DFT results

Crystal; Symmetry; Functional; Result
Zr2Ag; I4/mmm; r2SCAN; minimum Zr–Ag interatomic distance 3.02 Å
tetragonal Ti₂CoIr₂CuIn₂; P4̄m2; r2SCAN; "minimum Ti–Co interatomic distance 2.68 Å; minimum Ti–Ir interatomic distance 2.68 Å; minimum Cu–In interatomic distance 2.71 Å; minimum Ir–In interatomic distance 2.71 Å"
hexagonal Sc₂Ni₁₂P₇; P6̄; r2SCAN; "minimum Ni–P interatomic distance 2.14 Å; minimum Sc–P interatomic distance 2.77 Å"
BaMg4Si2; Cmmm; r2SCAN; "minimum Si–Si interatomic distance 2.52 Å; minimum Mg–Si interatomic distance 2.76 Å; minimum Ba–Si interatomic distance 3.46 Å"